Simulation summary

Calculations on a P atom (bonded to 3 C) of gaseous triethylphosphine (PEt3) (single molecule in vacuum) with r²SCAN+rVV10 yield a shortest bond length P-C of 1.85 Å and a longest bond length P-C of 1.86 Å.